[DFT-PBEsol] P2PbZn in I-42d: lowest optical phonon frequency at Γ (imaginary shown as negative) = 59.11 cm⁻¹
[HSE06+D3] Hf2S3Se in Pm: lowest optical phonon frequency at Γ (imaginary shown as negative) = 58.06 cm⁻¹
[DFT (LDA)] ORb4Se in P4/mmm: lowest optical phonon frequency at Γ (imaginary shown as negative) = 36.41 cm⁻¹
[r2SCAN+D3(BJ)] 1T-niobium diselenide, at 8 GPa: lowest optical phonon frequency at Γ (imaginary shown as negative) = 166.1 cm⁻¹
[DFT-PBEsol] yttrium niobate in Cmcm: lowest optical phonon frequency at Γ (imaginary shown as negative) = 99.64 cm⁻¹, average high-frequency dielectric constant = 3.681, orientationally averaged refractive index in the long-wavelength limit = 1.919
[DFT-r2SCAN] CsF2K in R-3m: lowest optical phonon frequency at Γ (imaginary shown as negative) = 75.97 cm⁻¹
[rVV10] Se6Sn2V in R-3 (remark: not the ground state; doubtful): lowest optical phonon frequency at Γ (imaginary shown as negative) = -78.23 cm⁻¹
[DFT-PBEsol] K2AcSbTe4 in P2/m: lowest optical phonon frequency at Γ (imaginary shown as negative) = 33.79 cm⁻¹, average high-frequency dielectric constant = 8.658, orientationally averaged refractive index in the long-wavelength limit = 2.942